Task: estimate the PBEsol+DMFT result for the (110) facet of Heusler AlNi2Hf in Fm-3m (4.3-Å-thick slab).
Answer: largest long-lived d-shell local moment in the paramagnetic state 0.046 Bohr magnetons, maximum equal-time d-shell moment 1.007 Bohr magnetons and quasiparticle mass renormalisation 1.084

Q: What does PBEsol+DMFT give for CuPt2Mo4Nb in P-4m2?
A: The largest long-lived d-shell local moment in the paramagnetic state is 0.120 Bohr magnetons and the maximum equal-time d-shell moment is 1.782 Bohr magnetons.

Q: What does PBEsol+DMFT give for Mn3Ti3Sc2P4 in Pmm2?
A: The largest long-lived d-shell local moment in the paramagnetic state is 3.264 Bohr magnetons and the maximum equal-time d-shell moment is 3.473 Bohr magnetons.

Q: What does PBEsol+DMFT give for a neutral P-on-Ti antisite in TiIrP in Pnma (24-atom cell)?
A: The largest long-lived d-shell local moment in the paramagnetic state is 0.111 Bohr magnetons and the maximum equal-time d-shell moment is 1.614 Bohr magnetons.

Q: What does PBEsol+DMFT give for GaV2 in Fmmm?
A: The largest long-lived d-shell local moment in the paramagnetic state is 0.282 Bohr magnetons, the maximum equal-time d-shell moment is 1.904 Bohr magnetons and the quasiparticle mass renormalisation is 1.348.

Task: estimate the PBEsol+DMFT result for orthorhombic gersdorffite (nickel arsenic sulfide).
Answer: largest long-lived d-shell local moment in the paramagnetic state 0.147 Bohr magnetons, maximum equal-time d-shell moment 1.061 Bohr magnetons and quasiparticle mass renormalisation 1.274

Q: What does PBEsol+DMFT give for a neutral palladium vacancy (site 1 of 4) in Pd9CrTa2 in P4/mmm (supercell of 24 atoms)?
A: The largest long-lived d-shell local moment in the paramagnetic state is 4.576 Bohr magnetons and the maximum equal-time d-shell moment is 4.625 Bohr magnetons.

Task: estimate the PBEsol+DMFT result for the (110) facet of Pd5Rh in P4/mmm (3.9-Å-thick slab).
Answer: largest long-lived d-shell local moment in the paramagnetic state 0.577 Bohr magnetons, maximum equal-time d-shell moment 1.384 Bohr magnetons and quasiparticle mass renormalisation 1.440

Task: estimate the PBEsol+DMFT result for a neutral rhodium vacancy in RhZrMg2 in F-43m (supercell of 32 atoms).
Answer: largest long-lived d-shell local moment in the paramagnetic state 0.066 Bohr magnetons and maximum equal-time d-shell moment 1.157 Bohr magnetons

Q: What does PBEsol+DMFT give for a (110) surface slab of CoCaLiH6 (ca. 9 Å thick, outermost hydrogen exchanged for bromine)?
A: The largest long-lived d-shell local moment in the paramagnetic state is 0.700 Bohr magnetons and the maximum equal-time d-shell moment is 1.294 Bohr magnetons.

Task: estimate the PBEsol+DMFT result for the (10-10) facet of Al4NiCo2Rh in R-3m (3.5-Å-thick slab).
Answer: largest long-lived d-shell local moment in the paramagnetic state 0.453 Bohr magnetons, maximum equal-time d-shell moment 1.411 Bohr magnetons and quasiparticle mass renormalisation 1.626

Q: What does PBEsol+DMFT give for a zinc atom occupying a cobalt lattice site in Hg2CuTi-type CoMn2Ge (1-in-8 replacement)?
A: The largest long-lived d-shell local moment in the paramagnetic state is 2.806 Bohr magnetons and the maximum equal-time d-shell moment is 3.121 Bohr magnetons.